4H-SiC [P6_3mc, no. 186], complex of a C antisite on the Si site and a Si monovacancy, 4H polytype, charge -1, spin 3/2, on the hexagonal site of Si and the quasi-cubic site of Si, about Cs symmetry, nucleus: C with 4 C at 1.57 to 1.69 Å, part of the defect, 1.57 Å from the atom with the most spin / DD-PBE0 on HSE06 geometries / ¹³C Fermi contact term a: -8.89 MHz / dipolar part of the ¹³C hyperfine interaction, (A∥ − A_iso)/2: 0.35 MHz / spin-up minus spin-down electron count in the atom's Voronoi cell: -0.008 electrons